First-principles data

r²SCAN run on SrAgAlF6 [P-31c] finished: mean Bader atomic volume of silver = 20.4 Å³, mean Bader atomic volume of strontium = 17.9 Å³, mean Bader atomic volume of aluminum = 3.0 Å³, mean Bader atomic volume of fluorine = 15.0 Å³
r2SCAN+rVV10 run on NaGa3Te5 [R32] finished: mean Bader atomic volume of sodium = 10.5 Å³, mean Bader atomic volume of gallium = 17.2 Å³, mean Bader atomic volume of tellurium = 42.6 Å³